Computed values

PBEsol run on TaW2 [Fd-3m] finished: incompressibility = 273 GPa
PBEsol run on Ba3AsClBr2 [P4/mmm], at the lattice parameters of Sr3AsClBr2 finished: incompressibility = 57 GPa
PET-MAD-S 1.6+D3(BJ) (machine-learned potential) run on C4H3IN2 [Pnma] finished: incompressibility = 12 GPa
r2SCAN run on MgSn4Te5 [I4/m] finished: incompressibility = 44 GPa
PBEsol run on Mg2ZrRu4Ge [P4/mmm] finished: incompressibility = 180 GPa
MACE-MPA-0 (machine-learned potential) run on MgCu2Ga [I-4m2] finished: incompressibility = 83 GPa
PET-MAD-S 1.6 (machine-learned potential) run on BaTeCl6 [C2] finished: incompressibility = 16 GPa
SevenNet-0 (machine-learned potential) run on InAl4N2P3 [R3m] finished: incompressibility = 96 GPa